rhombohedral InAl3(BO3)4 (space group R32, No. 155) by r2SCAN => square root of the per-axis mean-square displacement (MSD) of In at 298 K 0.067 angstrom, square root of the per-axis mean-square displacement (MSD) of Al at 298 K 0.057 angstrom, square root of the per-axis mean-square displacement (MSD) of B at 298 K 0.062 angstrom, square root of the per-axis mean-square displacement (MSD) of O at 298 K 0.068 angstrom
cubic Ni2Zn3Ge (space group Fd-3m, No. 227) by r2SCAN => square root of the per-axis mean-square displacement (MSD) of Ni at 298 K 0.079 angstrom, square root of the per-axis mean-square displacement (MSD) of Zn at 298 K 0.108 angstrom, square root of the per-axis mean-square displacement (MSD) of Ge at 298 K 0.081 angstrom
rhombohedral Ag3PO4 (space group R3c, No. 161) by r2SCAN => square root of the per-axis mean-square displacement (MSD) of Ag at 298 K 0.165 angstrom, square root of the per-axis mean-square displacement (MSD) of P at 298 K 0.116 angstrom, square root of the per-axis mean-square displacement (MSD) of O at 298 K 0.148 angstrom
6H-A phase of Ba3NiSb2O9 by r2SCAN+U => square root of the per-axis mean-square displacement (MSD) of Ba at 298 K 0.085 angstrom, square root of the per-axis mean-square displacement (MSD) of Ni at 298 K 0.069 angstrom, square root of the per-axis mean-square displacement (MSD) of Sb at 298 K 0.060 angstrom, square root of the per-axis mean-square displacement (MSD) of O at 298 K 0.097 angstrom
Mn3C (space group Pnma) by r2SCAN => square root of the per-axis mean-square displacement (MSD) of Mn at 298 K 0.069 angstrom, square root of the per-axis mean-square displacement (MSD) of C at 298 K 0.085 angstrom
AgScF4 (space group P21/c) by r2SCAN => square root of the per-axis mean-square displacement (MSD) of Ag at 298 K 0.240 angstrom, square root of the per-axis mean-square displacement (MSD) of Sc at 298 K 0.103 angstrom, square root of the per-axis mean-square displacement (MSD) of F at 298 K 0.151 angstrom
orthorhombic NbO(PO4) (space group Pna21, No. 33) by r2SCAN => square root of the per-axis mean-square displacement (MSD) of Nb at 298 K 0.069 angstrom, square root of the per-axis mean-square displacement (MSD) of P at 298 K 0.069 angstrom, square root of the per-axis mean-square displacement (MSD) of O at 298 K 0.118 angstrom
Rb3CrCl6 (space group R-3c) by r2SCAN+U+rVV10 => square root of the per-axis mean-square displacement (MSD) of Rb at 298 K 0.161 angstrom, square root of the per-axis mean-square displacement (MSD) of Cr at 298 K 0.121 angstrom, square root of the per-axis mean-square displacement (MSD) of Cl at 298 K 0.151 angstrom
rhombohedral Ni2FeSbO6 (space group R3, No. 146) by r2SCAN+U => square root of the per-axis mean-square displacement (MSD) of Ni at 298 K 0.063 angstrom, square root of the per-axis mean-square displacement (MSD) of Fe at 298 K 0.062 angstrom, square root of the per-axis mean-square displacement (MSD) of Sb at 298 K 0.051 angstrom, square root of the per-axis mean-square displacement (MSD) of O at 298 K 0.069 angstrom
orthorhombic MoF5 (space group Pbcm, No. 57) by r2SCAN+U+rVV10 => square root of the per-axis mean-square displacement (MSD) of Mo at 298 K 0.139 angstrom, square root of the per-axis mean-square displacement (MSD) of F at 298 K 0.190 angstrom
rhombohedral Ba3Co10O17 (space group R-3m, No. 166) by r2SCAN+U => square root of the per-axis mean-square displacement (MSD) of Ba at 298 K 0.083 angstrom, square root of the per-axis mean-square displacement (MSD) of Co at 298 K 0.061 angstrom, square root of the per-axis mean-square displacement (MSD) of O at 298 K 0.079 angstrom
YPtP (space group P-6m2) by r2SCAN => square root of the per-axis mean-square displacement (MSD) of Y at 298 K 0.080 angstrom, square root of the per-axis mean-square displacement (MSD) of Pt at 298 K 0.079 angstrom, square root of the per-axis mean-square displacement (MSD) of P at 298 K 0.083 angstrom
orthorhombic ScTaP (space group Pnma, No. 62) by r2SCAN => square root of the per-axis mean-square displacement (MSD) of Sc at 298 K 0.065 angstrom, square root of the per-axis mean-square displacement (MSD) of Ta at 298 K 0.052 angstrom, square root of the per-axis mean-square displacement (MSD) of P at 298 K 0.064 angstrom
cubic NiCo5S8 (space group F-43m, No. 216) by r2SCAN => square root of the per-axis mean-square displacement (MSD) of Ni at 298 K 0.076 angstrom, square root of the per-axis mean-square displacement (MSD) of Co at 298 K 0.069 angstrom, square root of the per-axis mean-square displacement (MSD) of S at 298 K 0.073 angstrom
orthorhombic Ba2HgS3 (space group Pnma, No. 62) by r2SCAN+rVV10 => square root of the per-axis mean-square displacement (MSD) of Ba at 298 K 0.103 angstrom, square root of the per-axis mean-square displacement (MSD) of Hg at 298 K 0.116 angstrom, square root of the per-axis mean-square displacement (MSD) of S at 298 K 0.106 angstrom
monoclinic Cu8O7 (space group Cm, No. 8) by r2SCAN => square root of the per-axis mean-square displacement (MSD) of Cu at 298 K 0.101 angstrom, square root of the per-axis mean-square displacement (MSD) of O at 298 K 0.103 angstrom